Computed values

Q: What does r2SCAN give for an O atom (bonded to 1 In and 3 Zn at 1.93 to 2.18 Å) (the higher in coupling of 2 such) in amorphous indium zinc oxide with an atomic In:Zn ratio of 1:1 (defect-free, quenched sample 2) (remark: such values missed their lab check; a learned potential made the glass; the sign means little, as η is near 1)?
A: The ¹⁷O quadrupole coupling C_Q (eQV_zz/h) is -1.97 MHz and the quadrupole asymmetry parameter η is 0.94.

Task: estimate the r2SCAN result for an O atom (bonded to 2 Ga and 1 Zn; 2.58 Å from the defect) at interstitial H (charge +1; as a hydroxyl; nearest metals Zn at 2.5 Å, Zn at 2.5 Å, Zn at 2.5 Å, Ga at 3.2 Å and Ga at 3.2 Å) in amorphous In-Ga-Zn oxide (In:Ga:Zn = 1:2:1) (remark: such values missed their lab check; a learned potential made the glass).
Answer: ¹⁷O quadrupole coupling C_Q (eQV_zz/h) 4.97 MHz and quadrupole asymmetry parameter η 0.72

Q: What does r2SCAN give for an O atom (bonded to 1 In and 3 Zn at 1.91 to 2.12 Å) in amorphous 5:1:3 indium-gallium-zinc oxide (defect-free, quenched sample 1) (remark: such values missed their lab check; a learned potential made the glass)?
A: The ¹⁷O quadrupole coupling C_Q (eQV_zz/h) is 2.13 MHz and the quadrupole asymmetry parameter η is 0.83.

Task: estimate the LAK on r2SCAN geometries result for an O atom (bonded to 1 In and 3 Zn; 2.33 Å from the defect) at an O vacancy (charge +2; the missing O was bonded to 1 In and 3 Zn; nearest metals Zn at 2.0 Å, Zn at 2.2 Å, In at 2.4 Å, Zn at 2.7 Å and Zn at 3.3 Å) in amorphous indium zinc oxide with an atomic In:Zn ratio of 1:2 (remark: such values missed their lab check; a learned potential made the glass; includes a lasting rearrangement of the glass).
Answer: ¹⁷O quadrupole coupling C_Q (eQV_zz/h) 1.85 MHz

Q: What does LAK on r2SCAN geometries give for an O atom (bonded to 3 In and 1 Zn; 2.54 Å from the defect) at an O vacancy (charge 0; the missing O was bonded to 2 In and 2 Zn; nearest metals In at 1.7 Å, Zn at 1.9 Å, In at 2.1 Å, Zn at 2.1 Å and Ga at 3.4 Å) in a-InGaZnO₄ at a low density of 5.24 g/cm³ (remark: such values missed their lab check; a learned potential made the glass)?
A: The ¹⁷O quadrupole coupling C_Q (eQV_zz/h) is 2.18 MHz.

Q: What does HSE06 on r2SCAN geometries give for an O atom (bonded to 3 In and 1 Zn; 3.86 Å from the defect) at an O vacancy holding one H (charge +1; as H on metal; the missing O was bonded to 4 In and 1 Zn; nearest metals Zn at 1.9 Å, In at 2.4 Å, In at 2.6 Å, In at 2.8 Å and In at 2.8 Å) in amorphous indium zinc oxide with an atomic In:Zn ratio of 5:1 (remark: such values missed their lab check; a learned potential made the glass)?
A: The ¹⁷O quadrupole coupling C_Q (eQV_zz/h) is -1.78 MHz.

Task: estimate the r2SCAN result for an O atom (bonded to 4 In; 2.75 Å from the defect) at interstitial H (charge -1; as H on metal; nearest metals In at 2.0 Å, In at 2.0 Å, In at 2.8 Å, In at 2.9 Å and In at 3.0 Å) in amorphous 3:1:1 indium-gallium-zinc oxide (remark: such values missed their lab check; a learned potential made the glass; usually not the lowest form at this charge; includes a lasting rearrangement of the glass).
Answer: ¹⁷O quadrupole coupling C_Q (eQV_zz/h) 2.05 MHz and quadrupole asymmetry parameter η 0.84

Task: estimate the LAK on r2SCAN geometries result for an O atom (bonded to 2 In and 2 Zn at 1.89 to 2.57 Å) in amorphous 5:1:6 indium-gallium-zinc oxide (defect-free, quenched sample 4) (remark: such values missed their lab check; a learned potential made the glass).
Answer: ¹⁷O quadrupole coupling C_Q (eQV_zz/h) -2.13 MHz

Q: What does LAK on r2SCAN geometries give for an O atom (bonded to 2 In and 1 Ga; 2.67 Å from the defect) at interstitial H (charge -1; as a hydroxyl; nearest metals In at 2.4 Å, Ga at 2.5 Å, In at 2.5 Å, In at 2.7 Å and Ga at 3.0 Å) in amorphous indium gallium oxide with an atomic In:Ga ratio of 1:1 (remark: such values missed their lab check; a learned potential made the glass; metals trap two of the electrons, and in HSE06 such forms are almost never as stable as charge +1; includes a lasting rearrangement of the glass)?
A: The ¹⁷O quadrupole coupling C_Q (eQV_zz/h) is 4.13 MHz.

Q: What does LAK on r2SCAN geometries give for an O atom (bonded to 1 In, 2 Ga and 1 Zn; to 1 In and 2 Ga without the defect; 3.22 Å from the defect) at interstitial H (charge +1; as a hydroxyl; nearest metals Ga at 2.2 Å, Ga at 2.5 Å, Ga at 2.7 Å, In at 2.8 Å and Ga at 3.3 Å) in amorphous In-Ga-Zn oxide (In:Ga:Zn = 2:2:1) (remark: such values missed their lab check; a learned potential made the glass)?
A: The ¹⁷O quadrupole coupling C_Q (eQV_zz/h) is 3.22 MHz.

Q: What does HSE06 on r2SCAN geometries give for an O atom (bonded to 4 In; 3.13 Å from the defect) at interstitial H (charge -1; as a hydroxyl; nearest metals Zn at 2.3 Å, In at 2.5 Å, In at 2.6 Å, In at 2.6 Å and In at 2.8 Å) in amorphous 4:1:1 indium-gallium-zinc oxide (remark: such values missed their lab check; a learned potential made the glass; it may ionize in a larger cell; metals trap two of the electrons, and in HSE06 such forms are almost never as stable as charge +1)?
A: The ¹⁷O quadrupole coupling C_Q (eQV_zz/h) is -1.82 MHz.

Task: estimate the HSE06 on r2SCAN geometries result for an O atom (bonded to 4 In; 3.67 Å from the defect) at an O vacancy (charge 0; the missing O was bonded to 3 In; nearest metals In at 1.7 Å, In at 2.0 Å, In at 2.1 Å, In at 3.7 Å and In at 3.7 Å) in amorphous indium gallium oxide with an atomic In:Ga ratio of 3:1 (remark: such values missed their lab check; a learned potential made the glass; the structure isn't a minimum in HSE06; it may ionize in a larger cell).
Answer: ¹⁷O quadrupole coupling C_Q (eQV_zz/h) -2.36 MHz

Task: estimate the HSE06 on r2SCAN geometries result for an O atom (bonded to 3 Ga and 1 Zn; 2.49 Å from the defect) at an O vacancy holding one H (charge -1; as H on metal; the missing O was bonded to 3 Ga; nearest metals Ga at 1.6 Å, Ga at 1.8 Å, Ga at 2.1 Å, Ga at 3.4 Å and Ga at 3.4 Å) in amorphous gallium zinc oxide with an atomic Ga:Zn ratio of 5:1 (remark: such values missed their lab check; a learned potential made the glass; metals trap two of the electrons, and in HSE06 such forms are almost never as stable as charge +1).
Answer: ¹⁷O quadrupole coupling C_Q (eQV_zz/h) 3.42 MHz

Task: estimate the HSE06 on r2SCAN geometries result for an O atom (bonded to 1 In and 2 Ga; 3.26 Å from the defect) at an O vacancy (charge +2; the missing O was bonded to 1 Ga and 2 Zn; nearest metals Zn at 2.0 Å, Ga at 2.1 Å, Zn at 2.3 Å, In at 3.5 Å and Ga at 3.6 Å) in amorphous In-Ga-Zn oxide (In:Ga:Zn = 4:2:3) (remark: such values missed their lab check; a learned potential made the glass).
Answer: ¹⁷O quadrupole coupling C_Q (eQV_zz/h) 4.42 MHz

Q: What does LAK on r2SCAN geometries give for an O atom (bonded to 2 Ga and 1 Zn; 3.16 Å from the defect) at an O vacancy (charge +2; the missing O was bonded to 1 In, 1 Ga and 1 Zn; nearest metals Ga at 2.3 Å, Zn at 2.4 Å, In at 2.5 Å, Ga at 2.7 Å and Zn at 3.2 Å) in amorphous In-Ga-Zn oxide (In:Ga:Zn = 1:3:6) (remark: such values missed their lab check; a learned potential made the glass)?
A: The ¹⁷O quadrupole coupling C_Q (eQV_zz/h) is 4.37 MHz.

Q: What does r2SCAN give for an O atom (bonded to 1 In and 3 Zn; 3.53 Å from the defect) at interstitial H (charge -1; as H on metal; nearest metals Zn at 1.7 Å, In at 2.0 Å, Zn at 2.4 Å, Zn at 3.1 Å and Ga at 3.3 Å) in amorphous 1:1:4 indium-gallium-zinc oxide (remark: such values missed their lab check; a learned potential made the glass; usually not the lowest form at this charge)?
A: The ¹⁷O quadrupole coupling C_Q (eQV_zz/h) is 1.80 MHz and the quadrupole asymmetry parameter η is 0.71.

Task: estimate the r2SCAN result for an O atom (of a hydroxyl; neighbours In at 2.10 Å (which has 6 O), Zn at 2.15 Å (5 O), In at 2.38 Å (5 O); H at 1.003 Å; 1.0 Å from the defect) at an O vacancy holding two H (charge +2; as one H on metal and a hydroxyl; the missing O was bonded to 2 In and 2 Zn; nearest metals In at 2.2 Å, In at 2.6 Å, Zn at 2.7 Å, Zn at 3.0 Å and In at 3.8 Å) in amorphous 2:1:2 indium-gallium-zinc oxide (remark: such values missed their lab check; a learned potential made the glass; the structure isn't a minimum in HSE06; the sign means little, as η is near 1).
Answer: ¹⁷O quadrupole coupling C_Q (eQV_zz/h) 4.30 MHz and quadrupole asymmetry parameter η 0.95

Q: What does LAK on r2SCAN geometries give for an O atom (bonded to 4 In at 2.16 to 2.28 Å) in amorphous In₂O₃ (a-In₂O₃) (defect-free, quenched sample 2) (remark: such values missed their lab check; a learned potential made the glass)?
A: The ¹⁷O quadrupole coupling C_Q (eQV_zz/h) is -2.70 MHz.

Q: What does r2SCAN give for an O atom (bonded to 2 In and 2 Zn; 3.87 Å from the defect) at an O vacancy holding one H (charge +1; as H on metal; the missing O was bonded to 3 In and 1 Zn; nearest metals Zn at 2.2 Å, In at 2.2 Å, In at 2.3 Å, In at 2.3 Å and Zn at 3.4 Å) in amorphous indium zinc oxide with an atomic In:Zn ratio of 2:1 (remark: such values missed their lab check; a learned potential made the glass)?
A: The ¹⁷O quadrupole coupling C_Q (eQV_zz/h) is 1.99 MHz and the quadrupole asymmetry parameter η is 0.81.

Q: What does r2SCAN with semicore states give for an O atom (bonded to 1 In and 2 Ga at 1.85 to 2.23 Å) in amorphous 1:3:2 indium-gallium-zinc oxide (defect-free, quenched sample 2) (remark: such values missed their lab check; a learned potential made the glass)?
A: The ¹⁷O quadrupole coupling C_Q (eQV_zz/h) is 4.85 MHz.

Q: What does LAK on r2SCAN geometries give for an O atom (bonded to 1 In and 3 Zn; 2.98 Å from the defect) at an O vacancy (charge +2; the missing O was bonded to 4 Zn; nearest metals Zn at 1.9 Å, Zn at 2.0 Å, Zn at 2.1 Å, Zn at 2.5 Å and Zn at 2.9 Å) in amorphous indium zinc oxide with an atomic In:Zn ratio of 1:5 (remark: such values missed their lab check; a learned potential made the glass)?
A: The ¹⁷O quadrupole coupling C_Q (eQV_zz/h) is -1.80 MHz.

Task: estimate the r2SCAN result for an O atom (bonded to 3 In; to 4 In without the defect; 2.96 Å from the defect) at interstitial H (charge -1; as a hydroxyl; nearest metals Zn at 2.4 Å, Zn at 2.4 Å, In at 2.6 Å, In at 2.7 Å and In at 2.9 Å) in amorphous 3:1:2 indium-gallium-zinc oxide (remark: such values missed their lab check; a learned potential made the glass; the structure isn't a minimum in HSE06; it may ionize in a larger cell; metals trap two of the electrons, and in HSE06 such forms are almost never as stable as charge +1; includes a lasting rearrangement of the glass).
Answer: ¹⁷O quadrupole coupling C_Q (eQV_zz/h) 5.12 MHz and quadrupole asymmetry parameter η 0.55

Q: What does r2SCAN give for an O atom (neighbours Ga at 1.86 Å (which has 4 O), Zn at 2.10 Å (4 O), Zn at 2.19 Å (4 O), In at 2.19 Å (5 O); 2.37 Å from the defect) at an O vacancy (charge 0; the missing O was bonded to 2 In, 1 Ga and 1 Zn; nearest metals In at 1.9 Å, In at 2.2 Å, Ga at 2.4 Å, Zn at 3.0 Å and Zn at 3.4 Å) in amorphous In-Ga-Zn oxide (In:Ga:Zn = 2:1:3) (remark: such values missed their lab check; a learned potential made the glass; includes a lasting rearrangement of the glass)?
A: The ¹⁷O quadrupole coupling C_Q (eQV_zz/h) is -1.84 MHz and the quadrupole asymmetry parameter η is 0.77.

Task: estimate the HSE06 on r2SCAN geometries result for an O atom (bonded to 2 In and 1 Ga; to 2 In, 1 Ga and 1 Zn without the defect; 3.08 Å from the defect) at an O vacancy (charge 0; the missing O was bonded to 3 In; nearest metals In at 2.0 Å, In at 2.1 Å, In at 2.3 Å, In at 2.9 Å and Zn at 3.2 Å) in amorphous In-Ga-Zn oxide (In:Ga:Zn = 10:1:1) (remark: such values missed their lab check; a learned potential made the glass; it may ionize in a larger cell).
Answer: ¹⁷O quadrupole coupling C_Q (eQV_zz/h) 4.56 MHz

Task: estimate the LAK on r2SCAN geometries result for an O atom (bonded to 1 Ga and 2 Zn; 3.65 Å from the defect) at interstitial H (charge -1; as H on metal; nearest metals Zn at 1.6 Å, Zn at 1.7 Å, In at 2.6 Å, Ga at 2.9 Å and Zn at 3.2 Å) in amorphous 2:1:1 indium-gallium-zinc oxide (remark: such values missed their lab check; a learned potential made the glass; usually not the lowest form at this charge; includes a lasting rearrangement of the glass).
Answer: ¹⁷O quadrupole coupling C_Q (eQV_zz/h) 4.32 MHz

Q: What does LAK on r2SCAN geometries give for an O atom (bonded to 2 Ga; 2.93 Å from the defect) at an O vacancy holding one H (charge -1; as H on metal; the missing O was bonded to 2 In, 1 Ga and 1 Zn; nearest metals Ga at 2.1 Å, In at 2.1 Å, Zn at 2.4 Å, In at 2.5 Å and In at 3.6 Å) in amorphous 3:2:1 indium-gallium-zinc oxide (remark: such values missed their lab check; a learned potential made the glass; metals trap two of the electrons, and in HSE06 such forms are almost never as stable as charge +1; includes a lasting rearrangement of the glass)?
A: The ¹⁷O quadrupole coupling C_Q (eQV_zz/h) is 4.26 MHz.